First-principles data

| compound | system | method | remark | work function of the uncoated surface [eV] |
|---|---|---|---|---|
| bare Cu(110) | ordered monolayer of the phosphonic acid C10H6F17O3P (R-PO(OH)2 → RPO3H* + ½ H2, R = 1H,1H,2H,2H-perfluorodecyl), 3.72 molecules per nm², 2 per cell | rev-vdW-DF2 | not checked against measurements | 4.73 |
| bare Ir(111) | ordered monolayer of the thiol C6H6S (R-SH → RS* + ½ H2, R = phenyl), 5.24 molecules per nm², 2 per cell | r2SCAN+rVV10 on rev-vdW-DF2 geometries | not checked against measurements | 5.65 |
| bare Al(111) surface | ordered monolayer of the phosphonic acid C4H11O3P (R-PO(OH)2 → RPO3H* + ½ H2, R = butyl), 4.84 molecules/nm², 1 per cell | optB88-vdW on rev-vdW-DF2 geometries | not checked against measurements; noisy by about 0.05 eV | 4.26 |